Computed values

formula & symmetry & system & functional & result \\
\hline
HZO & Pc & +0.5% biaxial strain in the (001) plane & DFT (r2SCAN) & lowest optical phonon at the zone centre (negative if imaginary) 123.2 cm⁻¹; mean electronic relative permittivity 4.871; long-wavelength refractive index (mean over directions) 2.207 \\
Ba2 O6 Sm1 Zr1 & C2/m & - & DFT (PBEsol) & lowest optical phonon at the zone centre (negative if imaginary) 51.78 cm⁻¹ \\